With binary-encounter-Bethe (BEB) theory on G0W0 levels//ωB97X-D3(BJ), we obtain for gaseous Ga(acac)2 (name: bis(acetylacetonato)gallium) (remark: not checked against measurements) a kiz (Maxwellian, Te = 2 eV) of 2.1e-15 m³/s, a kiz (Maxwellian, Te = 3 eV) of 1e-14 m³/s, a kiz (Maxwellian, Te = 5 eV) of 5.1e-14 m³/s and a kiz (Maxwellian, Te = 10 eV) of 2.4e-13 m³/s.
Calculations on gaseous FeCl (name: iron monochloride) with binary-encounter-Bethe (BEB) theory on G0W0 levels//ωB97X-D3(BJ) (remark: not checked against measurements; a ground state's spin is unsure) yield a kiz (Maxwellian, Te = 2 eV) of 4.2e-16 m³/s, a kiz (Maxwellian, Te = 3 eV) of 2.7e-15 m³/s, a kiz (Maxwellian, Te = 5 eV) of 1.4e-14 m³/s and a kiz (Maxwellian, Te = 10 eV) of 6.2e-14 m³/s.
Calculations on gaseous SiFCl3 (name: trichlorofluorosilane) with binary-encounter-Bethe (BEB) theory on G0W0 levels//ωB97X-D3(BJ) (remark: not checked against measurements) yield a kiz (Maxwellian, Te = 2 eV) of 1.3e-16 m³/s, a kiz (Maxwellian, Te = 3 eV) of 1.5e-15 m³/s, a kiz (Maxwellian, Te = 5 eV) of 1.3e-14 m³/s and a kiz (Maxwellian, Te = 10 eV) of 7.8e-14 m³/s.
Calculations on gaseous GeCl2(C2H4) (name: dichloro(ethylene)germanium) with binary-encounter-Bethe (BEB) theory on G0W0 levels//ωB97X-D3(BJ) (remark: not checked against measurements) yield a kiz (Maxwellian, Te = 2 eV) of 4.5e-16 m³/s, a kiz (Maxwellian, Te = 3 eV) of 3.8e-15 m³/s, a kiz (Maxwellian, Te = 5 eV) of 2.5e-14 m³/s and a kiz (Maxwellian, Te = 10 eV) of 1.2e-13 m³/s.
With binary-encounter-Bethe (BEB) theory on Hartree-Fock orbitals with an ωB97M-V threshold, we obtain for gaseous AlMe2(vinyl) (name: dimethyl(vinyl)aluminium) (remark: not checked against measurements) a kiz (Maxwellian, Te = 2 eV) of 3.9e-16 m³/s.
With binary-encounter-Bethe (BEB) theory on G0W0 levels//ωB97X-D3(BJ), we obtain for gaseous Y(OMe) (name: methoxoyttrium) (remark: not checked against measurements) a kiz (Maxwellian, Te = 2 eV) of 3.9e-15 m³/s, a kiz (Maxwellian, Te = 3 eV) of 1.4e-14 m³/s, a kiz (Maxwellian, Te = 5 eV) of 4.5e-14 m³/s and a kiz (Maxwellian, Te = 10 eV) of 1.3e-13 m³/s.
Calculations on gaseous Rh(SiH3) (name: (silyl)rhodium) with binary-encounter-Bethe (BEB) theory on G0W0 levels//ωB97X-D3(BJ) (remark: not checked against measurements) yield a kiz (Maxwellian, Te = 2 eV) of 7.7e-16 m³/s, a kiz (Maxwellian, Te = 3 eV) of 5e-15 m³/s, a kiz (Maxwellian, Te = 5 eV) of 2.6e-14 m³/s and a kiz (Maxwellian, Te = 10 eV) of 1.1e-13 m³/s.
With binary-encounter-Bethe (BEB) theory on G0W0 levels//ωB97X-D3(BJ), we obtain for gaseous SnMe2I2 (name: diiododimethyltin) (remark: not checked against measurements) a kiz (Maxwellian, Te = 2 eV) of 1.1e-15 m³/s, a kiz (Maxwellian, Te = 3 eV) of 7.6e-15 m³/s, a kiz (Maxwellian, Te = 5 eV) of 4.3e-14 m³/s and a kiz (Maxwellian, Te = 10 eV) of 1.9e-13 m³/s.